First-principles data

r2SCAN run on Cu3Ag (P4/mmm) finished: ⟨q_Bader⟩(Cu) = 0.03 e, ⟨q_Bader⟩(Ag) = -0.09 e
r2SCAN+U run on Ni5NbP6O24 (R3) finished: density of states effective mass for electrons = 6.4 m0, electron effective density of states (Nc) at room temperature = 4e+20 per cm³, energy separation to the next conduction band of the same spin = 0.08 eV, hole effective mass m_p* = 45 m0, hole density-of-states effective mass = 18 m0, valence band effective density of states N_v at room temperature = 2e+21 per cm³
r2SCAN+rVV10 run on InY4Te2Se (P2/m) finished: In-site V_zz = 5.20 ×10²¹ V/m², asymmetry parameter η of the In EFG tensor = 0.23, In quadrupolar coupling constant C_Q (absolute value) = 97.1 MHz, In NQR frequency ν_NQR (highest line) = 16.1 MHz, Se-site V_zz = -2.81 ×10²¹ V/m², asymmetry parameter η of the Se EFG tensor = 0.22
r2SCAN run on rhombohedral lacunar spinel Mo4GaSe8 finished: second-order elastic constant C11 = 155 GPa, second-order elastic constant C12 = 53.5 GPa, second-order elastic constant C13 = 43.0 GPa, second-order elastic constant C33 = 162 GPa, second-order elastic constant C44 = 43.7 GPa, second-order elastic constant C14 = 4.8 GPa
r2SCAN shifted to the HSE06 gap run on SrRh2P4O14 (P-1) finished: long-wavelength refractive index = 1.83, ion-clamped dielectric constant = 3.34, index of refraction n for 589 nm light = 1.86, Δn(λ → ∞) = 0.072, birefringence Δn at 589 nm = 0.089, Abbe number (ν_d) = 29
r2SCAN+U+rVV10 run on thallium calcium manganese chloride (Tl2CaMnCl6) (R-3) finished: centroid of the occupied Cl 3p PDOS (E_VBM = 0) = -1.85 eV
r2SCAN run on intermetallic Co2Ni2Rh (C2/m) finished: formation enthalpy = 0.01 eV atom⁻¹
r2SCAN run on actinium rhodium silicide (Ac2RhSi3) (Fmmm) finished: average Bader volume per Ac atom = 25.2 Å^3, average Bader volume per Rh atom = 24.6 Å^3, average Bader volume per Si atom = 22.0 Å^3
r2SCAN+rVV10 run on barium rhodium silver antimonide (BaRhAgSb2) (P4/nmm) finished: Ag-site V_zz = -2.45 ×10²¹ V/m², asymmetry parameter η of the Ag EFG tensor = 0.00
r2SCAN run on indium fluoride (InF) (Pbcm) finished: non-SOC r2SCAN band gap = 0.72 eV
HSE06 run on titanium selenide (Ti2Se3) (P2_1/m) finished: theoretical direct gap E_g^dir = 0.54 eV
r2SCAN+U shifted to the HSE06 gap run on bismuth nickel titanium oxide (Bi2NiTiO6) (P2_1/c) finished: direct-transition absorption onset at α = 1 × 10⁴ cm⁻¹ = 3.55 eV, theoretical absorption edge offset above E_g = 0.21 eV, direct-transition absorption onset at α = 10 × 10⁴ cm⁻¹ = 3.83 eV, direct contribution to the absorption coefficient at 589 nm = 0.00 per μm, maximum theoretical PV efficiency for a 0.5-micrometer-thick absorber (direct absorption only) = 1.1 %
r2SCAN+rVV10 run on VSO4F3 (Pbcn) finished: energy above the convex hull = 106 meV per atom, E_coh = 4.50 eV atom⁻¹, crystal density = 2.64 g/cc
HSE06 run on intermetallic SrIn2SnBi2 (Pmc2_1) finished: theoretical band gap in the presence of spin-orbit coupling = 0.00 eV
r2SCAN with spin–orbit coupling run on C3H9SBr (P2_1/m) finished: spin splitting of the valence band = 0.00 meV, valence-band spin-splitting coefficient α = 0.00 eV Å, conduction-electron spin splitting = 0.00 meV, SOC-induced spin-splitting parameter α (conduction band) = 0.00 eV Å
r2SCAN+U+rVV10 shifted to the HSE06 gap run on manganese vanadium chloride (Mn5VCl12) (C2/m) finished: refractive index along c* at a wavelength of 589 nm = 1.82, refractive index n along [010] at λ = 589 nm = 1.88, RI at 589 nm (along a) = 1.88